alpha-quartz SiO2 (space group P3221), B on Si's site next to interstitial H, in its lowest form at each charge by DD-r²SCAN (remark: the supercell may bias an open shell's anisotropy; not checked against measurements) → lowest principal value of the elastic dipole (positive if it expands the crystal) (charge +1, Fermi level at the valence band top) -4.2 eV, middle principal value of the elastic dipole (positive if it expands the crystal) (charge +1, Fermi level at the valence band top) -3.8 eV, highest principal value of the elastic dipole (positive if it expands the crystal) (charge +1, Fermi level at the valence band top) -1.7 eV
anatase TiO$_{2}$ (space group I4$_{1}$/amd), defect pair of a titanium vacancy defect and fluorine incorporated on the oxygen sublattice, lowest formation energy configuration for each q by HSE06 (remark: not checked against measurements) → lowest principal value of the elastic dipole (positive if it expands the crystal) (charge -3, Fermi level at the valence band top) -1.7 eV, middle principal value of the elastic dipole (positive if it expands the crystal) (charge -3, Fermi level at the valence band top) 13.3 eV, highest principal value of the elastic dipole (positive if it expands the crystal) (charge -3, Fermi level at the valence band top) 14.4 eV
GaN, defect pair of interstitial hydrogen and silicon incorporated on the gallium sublattice, lowest formation energy configuration for each q by HSE06 (remark: the pair may not be bound; not checked against measurements) → lowest principal value of the elastic dipole (positive if it expands the crystal) (charge +2, Fermi level at the valence band top) 1.4 eV, middle principal value of the elastic dipole (positive if it expands the crystal) (charge +2, Fermi level at the valence band top) 3.3 eV, highest principal value of the elastic dipole (positive if it expands the crystal) (charge +2, Fermi level at the valence band top) 5.6 eV
β-Ga2O3 (space group C2/m), interstitial N, in its lowest form at each charge by HSE06 (remark: the supercell may bias an open shell's anisotropy; not checked against measurements) → lowest principal value of the elastic dipole (positive if it expands the crystal) (charge 0) 6.9 eV, middle principal value of the elastic dipole (positive if it expands the crystal) (charge 0) 11.2 eV, highest principal value of the elastic dipole (positive if it expands the crystal) (charge 0) 19.1 eV
HfSiO4 (space group I41/amd), Sn on Hf's site, in its lowest form at each charge by DD-r²SCAN (remark: not checked against measurements) → lowest principal value of the elastic dipole (positive if it expands the crystal) (charge -2, Fermi level at the valence band top) 27.7 eV, middle principal value of the elastic dipole (positive if it expands the crystal) (charge -2, Fermi level at the valence band top) 27.7 eV, highest principal value of the elastic dipole (positive if it expands the crystal) (charge -2, Fermi level at the valence band top) 30.6 eV
m-HfO$_{2}$, defect pair of interstitial lithium and carbon incorporated on the oxygen sublattice, lowest formation energy configuration for each q by HSE06 (remark: the supercell may bias an open shell's anisotropy; not checked against measurements) → lowest principal value of the elastic dipole (positive if it expands the crystal) (charge 0) 3.9 eV, middle principal value of the elastic dipole (positive if it expands the crystal) (charge 0) 6.1 eV, highest principal value of the elastic dipole (positive if it expands the crystal) (charge 0) 15.8 eV
4H-SiC, osmium incorporated on the silicon sublattice, lowest formation energy configuration for each q by r2SCAN (remark: not checked against measurements) → lowest principal value of the elastic dipole (positive if it expands the crystal) (charge -1, Fermi level at the valence band top) 6.6 eV, middle principal value of the elastic dipole (positive if it expands the crystal) (charge -1, Fermi level at the valence band top) 6.6 eV, highest principal value of the elastic dipole (positive if it expands the crystal) (charge -1, Fermi level at the valence band top) 15.6 eV
wurtzite AlN (space group P63mc), interstitial S, in the lowest form on its migration path by r2SCAN (remark: depends on the cell's size; a rival form or path lies close; not checked against measurements) → lowest principal value of the elastic dipole (positive if it expands the crystal) (charge -2, Fermi level at the valence band top) 10.9 eV, middle principal value of the elastic dipole (positive if it expands the crystal) (charge -2, Fermi level at the valence band top) 38.0 eV, highest principal value of the elastic dipole (positive if it expands the crystal) (charge -2, Fermi level at the valence band top) 38.9 eV
Si, defect pair of interstitial carbon and a gallium substitutional, lowest formation energy configuration for each q by HSE06 → lowest principal value of the elastic dipole (positive if it expands the crystal) (charge -1, Fermi level at the valence band top) -5.7 eV, middle principal value of the elastic dipole (positive if it expands the crystal) (charge -1, Fermi level at the valence band top) 6.6 eV, highest principal value of the elastic dipole (positive if it expands the crystal) (charge -1, Fermi level at the valence band top) 17.8 eV
beta-Si$_{3}$N$_{4}$, defect pair of phosphorus incorporated on the silicon sublattice and boron incorporated on the silicon sublattice, lowest formation energy configuration for each q by r2SCAN (remark: the supercell may bias an open shell's anisotropy; not checked against measurements) → lowest principal value of the elastic dipole (positive if it expands the crystal) (charge +1, Fermi level at the valence band top) -21.3 eV, middle principal value of the elastic dipole (positive if it expands the crystal) (charge +1, Fermi level at the valence band top) -13.7 eV, highest principal value of the elastic dipole (positive if it expands the crystal) (charge +1, Fermi level at the valence band top) -12.3 eV
c-BN, copper incorporated on the boron sublattice, lowest formation energy configuration for each q by HSE06 (remark: not checked against measurements) → lowest principal value of the elastic dipole (positive if it expands the crystal) (charge 0) 17.8 eV, middle principal value of the elastic dipole (positive if it expands the crystal) (charge 0) 18.7 eV, highest principal value of the elastic dipole (positive if it expands the crystal) (charge 0) 29.4 eV
monoclinic HfZrO$_{4}$ (space group Pc), platinum incorporated on the hafnium sublattice, chemically ordered alloy, most stable configuration at every charge state by HSE06 (remark: the supercell may bias an open shell's anisotropy; not checked against measurements) → lowest principal value of the elastic dipole (positive if it expands the crystal) (charge -1, Fermi level at the valence band top) -3.0 eV, middle principal value of the elastic dipole (positive if it expands the crystal) (charge -1, Fermi level at the valence band top) 1.0 eV, highest principal value of the elastic dipole (positive if it expands the crystal) (charge -1, Fermi level at the valence band top) 8.7 eV